Calculated properties

Q: What does HSE06 on r2SCAN geometries give for an O atom (bonded to 1 In, 1 Ga and 1 Zn at 1.84 to 2.05 Å) in low-density amorphous structure of InGaZnO4 at 5.24 grams per cubic centimetre (pristine, quenched model 6) (remark: such values missed their lab check; a learned potential made the glass)?
A: The quadrupole coupling C_Q of ¹⁷O is 4.68 MHz.